We ran r2SCAN+SOC on MoSi2-type AlAu$_{2}$ [I4/mmm, tetragonal] and found that its density of states within about 0.4 eV of the Fermi level is 0.232 states/eV per atom.
We ran r²SCAN on a Nb dopant on an Ag site in chalcopyrite silver thiogallate [I-42d, tetragonal] (1 out of 8) and found that its lattice constant a is 5.698 Å, its lattice constant c is 10.64 Å, its mean distance from the doped site to its 4 nearest neighbours is 2.400 Å and its change in volume per atom is 0.469 %.
When CsTl2NbTe2Se2 [Fmm2] is calculated with r²SCAN, the hole mass (harmonic mean over directions) is 0.461 m_e and the energy of mixing from CsTl2NbTe4 and CsTl2NbSe4 in the I-42m structure is -15.44 meV/atom.
We ran r²SCAN on a neutral C vacancy in NbTi$_{5}$CN$_{5}$ [P3m1, trigonal] (48 atoms per supercell) and found that its mean outward shift of the defect site's first shell of neighbours is 0.081 Å and its largest shift of a host atom is 0.123 Å.
When La2RuAlO6 [R-3] is calculated with SevenNet-0 (machine-learned potential) (remark: without LO-TO splitting), the top optical phonon is 667 cm-1.
When Cd$_{2}$Pb$_{8}$SeS$_{5}$Te$_{4}$ [Cm, monoclinic] is calculated with SevenNet-0 (machine-learned potential), the highest zone-centre vibration of the computed cell is 217.6 cm⁻¹ and the energy of mixing from Pb4CdSe3Te2 and Pb4CdS3Te2 in the R-3m structure is -0.806 meV/atom.
We ran AM05 on a neutral Ni vacancy (9-fold site) in Ni$_{3}$Pt$_{3}$Ge$_{4}$ [Amm2, orthorhombic] (30-atom host supercell, chemical potentials taken from the elemental phases) (remark: doubtful: it includes the strain energy of another functional's geometry) and found that its defect formation energy is 1.03 eV.
When the (010) surface of Sc2S3 [C2/c] (5.4 Å film) is calculated with SevenNet-0 (machine-learned potential), the surface energy is 0.55 J/m2.
We ran GGA-PBEsol on the (10-10) surface plane of InTi$_{2}$N MAX phase (film 13.2 angstroms in thickness) and found that its density of states within about 0.2 eV of the Fermi level is 0.824 states/eV per atom.
We ran SevenNet-l3i5 (machine-learned potential) on an Au dopant on a Si site (site 1 of 3) in orthorhombic barium disilicide (1 out of 32) and found that its substitution energy is -0.21 eV.
When Al$_{5}$TaTi$_{4}$ [P2/m, monoclinic] is calculated with GGA-PBEsol, the density of states within about 0.2 eV of the Fermi level is 0.811 states/eV per atom, the shear modulus (Hill average) is 73.84 GPa, the Young's modulus (Hill average) is 186.2 GPa, the Poisson's ratio (Hill average) is 0.261, the longitudinal speed of sound in a polycrystal is 6.558 km/s and the transverse speed of sound in a polycrystal is 3.731 km/s.
When an As dopant on a Se site in HgAg$_{2}$SiS$_{2}$Se$_{2}$ [C2, monoclinic] (1 out of 8) is calculated with GGA-PBEsol, the substitution energy is 1.11 eV.
We ran HSE on neutral antisite Pd on the Sn sublattice (6-fold site) in Sn$_{3}$In$_{3}$Au$_{3}$Pd [P3m1, trigonal] (30 atoms per supercell) (remark: doubtful) and found that its density of states within about 0.4 eV of the Fermi level is 0.324 states/eV per atom.
We ran HSE12 on a two-dimensional crystal of Si$_{2}$Te$_{2}$I [P-1, triclinic] (1 monolayer) and found that its ionization energy is 5.54 eV.
When Zn substituting for Pd in L12 TiPd3 [Pm-3m] (1 in 24) is calculated with GGA-PBEsol, the substitution energy is 1.04 eV.
We ran DD-r2SCANH on Bi$_{2}$Sr$_{5}$O$_{2}$ [P4/mmm, tetragonal] and found that its computed widest gap near the Fermi level is 1.599 eV and its computed gap between filled and empty levels is 1.599 eV.
We ran r²SCAN on SnGa$_{4}$In$_{3}$Ba$_{2}$ [C222, orthorhombic] and found that its density of states within about 0.4 eV of the Fermi level is 0.291 states/eV per atom.
We ran HISS on AuLaS$_{2}$ [Pmma, orthorhombic] and found that its mean electron mass is 0.43 m_e.
When a (0001)-oriented film of CuPt$_{2}$ (thickness ~13 Å, Au replacing the outermost Pt atoms) is calculated with LDA, the density of states within about 0.2 eV of the Fermi level is 0.525 states/eV per atom.
We ran MS-B86bl on the (100) surface plane of SnSr$_{2}$Sb$_{2}$ [P4/mbm, tetragonal] (film 12.3 angstroms in thickness) (remark: doubtful) and found that its density of states within about 0.2 eV of the Fermi level is 0.240 states/eV per atom.
We ran r²SCAN on a Mn dopant on a Fe site in SnFeLaSrO$_{6}$ [Pc, monoclinic] (1 out of 4) (remark: not the ground state) and found that its net spin moment of the cell is 19 μB and its largest spin moment on one atom is 4.048 μB.
We ran GGA-PBEsol on Zr5In3 [Fmmm] and found that its elastic Debye temperature is 234.5 K.
We ran optPBE-vdW on ScTeS [Cmcm] and found that its density of states within about 0.4 eV of the Fermi level is 0.307 states/eV per atom.
When rubidium hexafluorobromate [R-3m, rhombohedral] is calculated with r²SCAN, the hole mass (harmonic mean over directions) is 4.184 m_e.
When the (100) surface of Ti3In [I4/mmm] (4.0 Å film) is calculated with r²SCAN, the mean distance to the nearest neighbour is 2.748 Å, the distance between the film's outermost nuclei is 2.309 Å and the shortest distance between two atoms is 2.693 Å.
When the (110) surface plane of TiV$_{2}$Ag$_{2}$S$_{6}$ [C2/m, monoclinic] (film 9.5 angstroms in thickness) is calculated with r²SCAN, the density of states within about 0.2 eV of the Fermi level is 0.295 states/eV per atom.
We ran GGA-PBEsol on an Ag dopant on a Ni site (12-fold site) in Ni$_{5}$TiSi [P4/mmm, tetragonal] (1 out of 20) and found that its density of states within about 0.4 eV of the Fermi level is 0.558 states/eV per atom.
When a neutral Ti self-interstitial in TiYSi$_{2}$O$_{7}$ [C2, monoclinic] (33 atoms per supercell) is calculated with GGA-PBEsol, the largest shift of a host atom is 0.533 Å.
We ran r2SCAN+SOC on the (001) surface plane of WLa$_{2}$N$_{4}$ [Fddd, orthorhombic] (film 6.6 angstroms in thickness) (remark: doubtful: it includes the strain energy of another functional's geometry) and found that its surface energy is 1.02 J/m2.
When an As dopant on a Se site (site 4 of 7) in Zr$_{3}$Hf$_{2}$Se$_{7}$Te$_{3}$ [P1, triclinic] (1 out of 14) is calculated with GAM, the density of states within about 0.4 eV of the Fermi level is 0.193 states/eV per atom.
We ran HSE on the (110) surface plane of OsSr$_{2}$H$_{6}$ [Fm-3m, cubic] (film 8.0 angstroms in thickness) and found that its ionization energy is 4.43 eV.
When a Rh dopant on a Co site (next to 6 Co, 3 Ni and 3 Pd) in Ni$_{3}$Pd$_{2}$Co$_{2}$ [R3m, rhombohedral] (with 25% rhodium) is calculated with BEEF-vdW (remark: doubtful), the density of states within about 0.4 eV of the Fermi level is 1.399 states/eV per atom.